DFT results

Q: What does RPBE ΔSCF on r²SCAN+rVV10 geometries give for a surface Co atom (bonded to 9 Co, and to Cl of the adsorbate; 0.1 Å above the adsorbate-free surface's top heavy atom; one of 6 alike) beside intact adsorbed MoCl5 on pristine Co(0001) (1.19 nm⁻² coverage) (remark: its lab check passed, but had no case like this; at best metastable, as a reacted form is lower; about the mean of a spin-split line)?
A: The Co 2p3/2 binding energy shift relative to the substrate peak is -0.25 eV.